formula  case  theory  remark  result
α-cristobalite SiO₂(101) surface with 4.9 single silanols/nm²  etch step (*O)Si(OH)3 + H3PO4(g) → *OH + Si(OH)3(OPO(OH)2)(g) (H3PO4 breaking the last Si-O back bond; once the site has reacted with 2 H2O), 1.63 nm² surface cell  rev-vdW-DF2//r2SCAN+rVV10  r2SCAN+rVV10 missed its lab check on barriers  ΔE‡ relative to the adsorbed reactants 1.82 eV; barrier height relative to the separated reactants 0.54 eV
clean (001) surface of silicon with 2×1 periodicity  reaction GeH3SiH3(g) → GeH3* + SiH3* (dissociative adsorption; the two halves go to opposite ends of two neighbouring dimers) at whichever two nearby dimer atoms give the lowest path (bare Si and bare Si), 2.36 nm² surface cell  r2SCAN+rVV10  this method missed its lab check on barriers; other bonds change too  forward reaction barrier from the adsorbed state 0.47 eV; transition state energy with respect to the isolated reactants -0.25 eV; Ea,rev 3.21 eV; max(Ej − Ei) over all states i and later states j of the reaction path 0.47 eV